α-cristobalite SiO2(101) with 4.9 OCH3 per nm², recoil ejection of H from the surface, kick along the outward normal to the H atom, which has 1 H-C bond to the surface and is outermost, 1.63 nm² cell at 0 K
functional: DFT (r2SCAN)
remark: not checked against measurements
frozen-atom removal energy (to take neutral H far away with every atom frozen): 4.65 eV